First-principles data

[DFT-HSE06] Al4Ga2PdY (space group P4/mmm, tetragonal), Ga_i× defect, 32-atom cell, chemical potentials of the pure elements (remark: doubtful: it includes the strain energy of another functional's geometry): formation enthalpy = 2.34 eV
[DFT-HSE06] Al2Ga2Yb (space group I4/mmm, tetragonal), N_i× defect, 25-atom cell, chemical potentials of the pure elements (remark: doubtful: it includes the strain energy of another functional's geometry): formation enthalpy = 0.41 eV
[DFT-PBEsol] Co2NiTe4 (space group I4_1/amd, tetragonal), Co_Ni× defect, 28-atom cell, chemical potentials of the pure elements (remark: doubtful: it relaxed to a cell whose proportions differ from the given one's by over 8%): formation enthalpy = 0.49 eV
[DFT-r2SCAN] AlPd3 (space group I4/mcm, tetragonal), C_i× defect, 32-atom simulation cell, Al-rich chemical potentials (remark: doubtful): formation enthalpy = 1.20 eV
[SevenNet-0 (machine-learned potential)] SnZrGe2O7 (space group C2), neutral Sn interstitial, 33-atom cell, from the pure elements: formation enthalpy = 2.82 eV
[DFT-PBEsol] IrPtSi (space group F-43m, cubic), V_Pt× defect, 48-atom cell, chemical potentials of the pure elements (remark: doubtful): formation enthalpy = 2.77 eV
[AM05] NiGe2 (nickel digermanide) (space group Fm-3m, cubic), C_i× defect, 24-atom simulation cell, Ni-rich chemical potentials (remark: doubtful: it includes the strain energy of another functional's geometry): formation enthalpy = 4.11 eV
[revTPSS] Al5GaN4P2 (space group Cm, monoclinic), Al_P× defect (site 2 of 2), 24-atom cell, chemical potentials of the pure elements (remark: doubtful: it includes the strain energy of another functional's geometry): formation enthalpy = 4.02 eV
[PET-MAD-S 1.6 (machine-learned potential)] AlCuGa (space group P4/nmm, tetragonal), Cu_Al× defect, 24-atom cell, chemical potentials of the pure elements: formation enthalpy = 0.94 eV
[DFT-PBEsol] ordered In0.4Al0.6N (space group C2, monoclinic), V_N× defect (next to 3 Al and 1 In), 30-atom cell, chemical potentials of the pure elements: formation enthalpy = 4.22 eV
[DFT-PBEsol] GaNScY2 (space group P4/mmm, tetragonal), Ga_N× defect, 30-atom cell, chemical potentials of the pure elements: formation enthalpy = 7.21 eV
[DFT-r2SCAN] La8Ge5Bi (space group I-4), neutral La vacancy (10-fold site), 28-atom cell, from the pure elements: formation enthalpy = 2.58 eV
[DFT-HSE06] MgSc3Se8Y3 (space group R-3m, rhombohedral), V_Sc× defect, 30-atom cell, chemical potentials of the pure elements (remark: doubtful: it includes the strain energy of another functional's geometry): formation enthalpy = 1.22 eV
[AM05] La2Ni4P3 (space group I-4m2, tetragonal), La_i× defect, 36-atom cell, chemical potentials of the pure elements (remark: doubtful: it includes the strain energy of another functional's geometry): formation enthalpy = 1.21 eV
[DFT-PBEsol] GePdS (space group Pca2_1, orthorhombic), S_Pd× defect, 24-atom cell, chemical potentials of the pure elements: formation enthalpy = 1.34 eV
[DFT (LDA)] CGeSi (space group P1, triclinic), H_i× defect, 48-atom cell, chemical potentials of the pure elements (remark: doubtful: it includes the strain energy of another functional's geometry): formation enthalpy = -0.01 eV
[DFT-r2SCAN] CuS3ScSn (space group P2_1/m, monoclinic), Cu_i× defect, 36-atom cell, chemical potentials of the pure elements: formation enthalpy = 1.13 eV
[PET-OMAD-S (machine-learned potential)] Ag3Al (space group C2/c), neutral Ag vacancy (next to 9 Ag and 3 Al), 32-atom cell, Ag-rich: formation enthalpy = 0.81 eV
[DFT-r2SCAN] CrN6NbW4 (space group P-6m2, hexagonal), V_N× defect (next to 6 W), 48-atom cell, chemical potentials of the pure elements (remark: not the ground state; doubtful: the cells may differ in a second way, such as a distortion that only some of them made, so their differences needn't come from the stated change): formation enthalpy = 0.26 eV
[DFT (LDA)] Ga4Al3As7 (space group Imm2), neutral Al interstitial, 28-atom cell, from the pure elements (remark: doubtful: it includes the strain energy of another functional's geometry): formation enthalpy = 2.80 eV
[DFT-r2SCAN] KMg4Bi3 (space group P4/mmm), neutral Mg interstitial, 32-atom cell, from the pure elements (remark: doubtful): formation enthalpy = 1.43 eV
[r²SCAN+D3(BJ)] Mg2S5SeZn4 (space group Cm, monoclinic), V_S× defect (site 5 of 5), 36-atom cell, chemical potentials of the pure elements: formation enthalpy = 4.25 eV
[DFT-r2SCAN] Ge2NiZr (space group P4/nmm, tetragonal), V_Zr× defect, 32-atom cell, chemical potentials of the pure elements: formation enthalpy = 3.93 eV
[r²SCAN+SOC] NbRu4Y3 (space group P4/mmm, tetragonal), Ru_Nb× defect, 32-atom cell, chemical potentials of the pure elements (remark: doubtful: it includes the strain energy of another functional's geometry): formation enthalpy = 2.66 eV